First-principles data

DFT-PBEsol gives the cobalt nickel silicide Co4NiSi10 (space group I4/mmm) (biaxial ε∥ = -1%, (110) plane) a strain normal to the (110) plane of 1.281 %.
DFT-r2SCAN predicts that the lanthanum iridium silicide LaIrSi3 (space group I4mm) (biaxial ε∥ = -0.75%, (110) plane) has a strain normal to the (110) plane of 0.636 %.
DFT-PBE predicts that the barium tin titanium oxide Ba2SnTiO6 (space group P4/mmm) (biaxial ε∥ = -0.5%, (110) plane) has a strain normal to the (110) plane of 0.291 %.
DFT-PBE gives Hf4Co7Ge6 (space group Im-3m) (+0.75% biaxial strain in the (110) plane) (remark: doubtful) a strain normal to the (110) plane of -0.461 %.
DFT-PBEsol gives Na2BaNBr (space group P4/mmm) (+3% biaxial strain in the (110) plane) a strain normal to the (110) plane of -1.159 %.
DFT-PBEsol gives the barium iron niobium oxide Ba2FeNbO6 (space group P4/mmm) (biaxial ε∥ = -0.8%, (110) plane) a strain normal to the (110) plane of 0.476 %.
DFT-PBEsol gives MnFe2Ni9 (space group P4/mmm) (+3% biaxial strain in the (110) plane) a strain normal to the (110) plane of -1.683 %.
DFT-r2SCAN gives ZrTi2CN2 (space group I4/mmm) (biaxial ε∥ = -4.5%, (110) plane) a strain normal to the (110) plane of 2.191 %.
DFT-PBE predicts that the strontium lead titanium oxide SrPbTi2O6 (space group I-42m) (biaxial ε∥ = +1.5%, (110) plane) has a strain normal to the (110) plane of -1.085 %.
DFT-PBEsol gives the lanthanum ruthenium germanide LaRu2Ge2 (space group I4/mmm) (biaxial ε∥ = +1%, (110) plane) a strain normal to the (110) plane of -0.598 %.
DFT-PBEsol predicts that Sr2NbTiO6 (space group P4/mmm) (+1.5% biaxial strain in the (110) plane) has a strain normal to the (110) plane of -1.111 %.
DFT-PBEsol gives Mg14LiSbO16 (space group P4/mmm) (biaxial ε∥ = +0.75%, (110) plane) a strain normal to the (110) plane of -0.371 %.
DFT-PBE gives HgZn2Sn3P6 (space group P-4m2) (-1% biaxial strain in the (110) plane) a strain normal to the (110) plane of 1.010 %.
DFT-PBEsol gives BaMnAu2 intermetallic (space group P4/mmm) (biaxial ε∥ = +0.5%, (110) plane) a strain normal to the (110) plane of -0.409 %.
DFT-PBEsol gives MnFeCo6 intermetallic (space group P4/mmm) (biaxial ε∥ = -0.8%, (110) plane) (remark: doubtful) a strain normal to the (110) plane of 0.418 %.
DFT-PBE gives ordered BaZr0.5Ti0.5O3 (space group P4/mmm) (biaxial ε∥ = +1.5%, (110) plane) a strain normal to the (110) plane of -0.898 %.
DFT-r2SCAN predicts that the sodium lanthanum titanium oxide NaLaTi2O6 (space group P4/mmm) (biaxial ε∥ = +2%, (110) plane) has a strain normal to the (110) plane of -1.445 %.
DFT-PBE predicts that ordered BaPd2P0.5As1.5 (space group P4mm) (biaxial ε∥ = +1%, (110) plane) has a strain normal to the (110) plane of -1.218 %.
DFT (LDA) predicts that NaTaSO2 (space group P4/mmm) (+2% biaxial strain in the (110) plane) has a strain normal to the (110) plane of -1.303 %.
DFT-PBE gives Pt5InP (space group P4/mmm) (-1% biaxial strain in the (110) plane) a strain normal to the (110) plane of 0.787 %.
DFT-PBEsol gives beta′-RuTa (biaxial ε∥ = -1%, (110) plane) a strain normal to the (110) plane of 1.299 %.
DFT-PBEsol gives ordered Hf0.5Zr0.5N (space group P4/nmm) (biaxial ε∥ = -1.2%, (110) plane) a strain normal to the (110) plane of 0.543 %.
DFT-PBE predicts that W2CuAl5 intermetallic (space group P4/mmm) (biaxial ε∥ = -0.8%, (110) plane) (remark: doubtful) has a strain normal to the (110) plane of 0.264 %.
DFT-PBEsol predicts that collapsed tetragonal CaFe2As2 (space group I4/mmm) (-2.4% biaxial strain in the (110) plane) has a strain normal to the (110) plane of 1.357 %.
DFT-PBEsol gives Sr3TiRuO7 (space group I4mm) (-1.5% biaxial strain in the (110) plane) a strain normal to the (110) plane of 1.157 %.
DFT-PBE gives the strontium ruthenium tin oxide Sr3Ru2SnO9 (space group P4/mmm) (biaxial ε∥ = -1%, (110) plane) a strain normal to the (110) plane of 0.764 %.
DFT-PBEsol predicts that ordered PbZr0.5Ti0.5O3 (space group I4/m) (biaxial ε∥ = -1%, (110) plane) has a strain normal to the (110) plane of 0.775 %.
DFT-PBE predicts that MnSe (space group I-4m2) (-2.4% biaxial strain in the (110) plane) has a strain normal to the (110) plane of 3.277 %.
DFT-PBEsol predicts that ordered Sc0.5Al0.5N (space group P4/mmm) (biaxial ε∥ = -1.6%, (110) plane) has a strain normal to the (110) plane of 1.010 %.
DFT-PBE gives NiAuMg2 (space group P4/mmm) (-1% biaxial strain in the (110) plane) a strain normal to the (110) plane of 1.697 %.
DFT-r2SCAN gives Pb2HfZrO6 (space group I4mm) (-2% biaxial strain in the (110) plane) a strain normal to the (110) plane of 1.321 %.
DFT-PBE gives tetragonal TiPbO3 (space group P4mm) (biaxial ε∥ = +2%, (110) plane) a strain normal to the (110) plane of -0.734 %.